DFT results

O vacancy near the interface of SiO2 on Si0.5Ge0.5(001) at the in-plane lattice constant of Si, 0.7 Å into the amorphous SiO2 from interface 2, at a site bonded to 2 Si by HSE06 (remark: one site in one model; the carrier is trapped on other atoms nearby) → net spin magnetic moment in charge state -1 1 Bohr magnetons, closest Si–Si distance across the vacancy at charge -1 4.09 Å, Hirshfeld spin moment of the Ge atom carrying the most spin, charge state -1 0.36 Bohr magnetons
water-induced Si–Ge bond scission in aqueous Si(GeH3)2(OH)-GeH3 (a molecular model of SiGe), 3 further explicit waters, in pure water, associative path by ωB97M-V/SMD//B3LYP-D4 (remark: this method missed its lab check; the change with temperature is unreliable; a lower path may exist; ωB97M-V's barriers for Ge and SiGe are far above those from measured etch rates) → ΔG‡(80 °C, largest rise from reactants or any earlier minimum) 103.6 kJ mol⁻¹, decadic logarithm of the Eyring–Polanyi rate per bond in s⁻¹ at 80 °C in neat water -2.5, ΔG‡(160 °C, largest rise from reactants or any earlier minimum) 117.4 kJ mol⁻¹, decadic logarithm of the Eyring–Polanyi rate per bond in s⁻¹ at 160 °C in neat water -1.2
initially clean GaN(10-10) with 2.0 adsorbed HCl molecules per nm², 0.99 nm² cell by r2SCAN+rVV10 → highest occupied energy level in the top half of the slab with respect to vacuum -6.73 eV, conduction band minimum of the slab's upper half relative to vacuum -4.61 eV
rearranged form of amorphous InGaZnO4 with OH, after replacing 5.2 OH per nm² by F, removal of one surface atom as ZnF2(g), 1.16 nm² cell by RPBE//r2SCAN+rVV10 (remark: not checked against measurements; an upper bound; one patch of a glass that a learned potential made) → E_rem, lowest value among the sites found, any ligands sourced from the surface 2.94 eV